formula; space group; measured; functional; calculated band gap [eV]
MgSnI4; P-3m1; -; HSE; 2.73
rock-salt CsH; Fm-3m; band gap = 4.4 eV (at zero pressure); HSE; 3.26